Formula  Symmetry  System  Theory  Remark  Result
SiO2 on strained Si0.75Ge0.25(001) lattice-matched in plane to Si  -  Si atom (bonded to 1 O at 1.66 Å, 2 Si at 2.36 to 2.60 Å and 1 Ge at 2.40 Å; 1.4 Å from the defect's centre; 0.8 Å into the Si0.75Ge0.25 from the interface) at an O vacancy (charge 0; 0.3 Å into the Si0.75Ge0.25 from the interface) in a stack  r2SCAN ΔSCF on HSE06 geometries  atoms' shifts narrowly missed their lab check; one small model of the interface; the alloy is an ordered stand-in; the frozen core made Si's shifts 12% too large in test molecules  ΔBE(Si 2p) vs. the interior average of defect-free Si0.75Ge0.25 1.18 eV
diamond cubic Si  Fd-3m  C on Si's site next to interstitial Ni, charge 0, atom: Si with 1 C at 2.00 Å, 1 Ni at 2.26 Å and 3 Si at 2.39 to 2.49 Å, 2.0 Å from the defect  HSE06 ΔSCF on r2SCAN geometries  such values missed their lab check; one k-point can split like atoms by about 0.3 eV; the frozen core may make Si's shifts 10 to 20% too large  EB(Si 2p) − EB(Si 2p, perfect crystal) 0.64 eV
SiO2 on Si(110)  -  Si atom (bonded to 1 O at 1.67 Å and 3 Si at 2.32 to 2.35 Å; 4.1 Å from the defect's centre; 1.0 Å into the Si from the interface) at a Si vacancy (charge 0; 1.0 Å into the Si from the interface) in a stack  PBEsol ΔSCF on HSE06 geometries  atoms' shifts narrowly missed their lab check; one small model of the interface; atoms move off their sites; the frozen core made Si's shifts 12% too large in test molecules; not converged with the cell's size  Si 2p CLS vs. the average BE inside defect-free Si 0.57 eV; Si 2p binding energy shift due to initial-state effects, relative to the line averaged over the silicon interior before the defect is introduced 0.21 eV
(001)Si/Si4O5N2 structure  -  Si atom (bonded to 2 O at 1.61 Å, 1 N at 1.72 Å and 1 S at 2.12 Å; bonded to the added S; 2.8 Å into the amorphous Si4O5N2 from the interface) at an N dangling bond (backed by two Si) with S in place of the N (charge 0; 4.8 Å into the amorphous Si4O5N2 from the interface) in a stack  r2SCAN ΔSCF on HSE06 geometries  atoms' shifts narrowly missed their lab check; one small model of the interface; the frozen core made Si's shifts 12% too large in test molecules  Si 2p binding energy shift with respect to the same atom without the defect -0.05 eV
nitrided SiO2 on 4H-SiC(11-20)  -  Si atom (bonded to 1 H at 1.48 Å, 1 N at 1.77 Å and 2 C at 1.89 to 1.90 Å; 0.7 Å into the 4H-SiC from the interface) in a stack  HSE06 ΔSCF  atoms' shifts narrowly missed their lab check; one small model of the interface; the frozen core made Si's shifts 12% too large in test molecules  Si 2p core-level shift with respect to the mean binding energy in the 4H-SiC interior 0.42 eV
HfO2/SiO2 on Si(001) (model 2)  -  Si atom (bonded to 4 O at 1.60 to 1.63 Å; 2.2 Å into the amorphous SiO2 from the Si/SiO2 interface at the channel's lower face) in a stack  r2SCAN ΔSCF on HSE06 geometries  atoms' shifts narrowly missed their lab check; one small model of the interface; the frozen core made Si's shifts 12% too large in test molecules; includes this model's interface dipole  Si 2p core-electron binding energy shift (ΔCEBE), with the average inside the silicon set to zero 3.77 eV
monoclinic HfO2(001)/amorphous SiO2 stack  -  Si atom (bonded to 4 O at 1.59 to 1.64 Å; 2.2 Å from the defect's centre; 3.0 Å into the amorphous SiO2 from the interface) at interstitial H (charge +1; 2.2 Å into the amorphous SiO2 from the interface) in a stack  PBEsol ΔSCF on HSE06 geometries  atoms' shifts narrowly missed their lab check; one small model of the interface; includes a wider rearrangement of the stack; the frozen core made Si's shifts 12% too large in test molecules  Si 2p binding energy shift with respect to the same atom without the defect 0.24 eV; initial-state part of the defect-induced Si 2p BE shift (same atom, with vs. without the defect) 0.20 eV; final-state relaxation contribution to the Si 2p BE shift vs. the same atom with no defect 0.04 eV
monoclinic zirconium oxide  -  O–Si complex (O(i)–Si(Zr)), charge 0, atom: Si with 5 O at 1.66 to 1.80 Å, part of the defect  HSE06 ΔSCF on r2SCAN geometries  such values missed their lab check; the frozen core may make Si's shifts 10 to 20% too large  Si 2p BE shift referenced to the silicon-on-zirconium defect with charge 0 0.03 eV